Calculated properties

Crystal	Space group	System	Method	Remark	Result
CrGaSe3	P21/m	spins ferromagnetic	r2SCAN+rVV10	doubtful	me* 1.71 m0
MgCd5Se4Te2	P3m1	-	r2SCAN	-	V/N 30.5 Å^3/atom